Computed values

crystal	system	theory	result
hexafluoroacetylacetone (enol) adsorbed on bare RuAl(110)	adsorbed without dissociation, 1.00/nm²	r2SCAN+rVV10	shortest bond from adsorbate O to surface Ru 2.20 Å; shortest bond from adsorbate C to surface Ru 2.09 Å; shortest bond from adsorbate O to surface Al 1.92 Å; largest change in C-O bond length on adsorption 0.138 Å; largest change in C-C bond length on adsorption 0.080 Å; largest change in O-H bond length on adsorption -0.041 Å
SiMe3(OEt) adsorbed on bare RuO2(110)	coverage 0.85 per nm², intact	vdW-DF2	shortest bond from adsorbate O to surface Ru 2.37 Å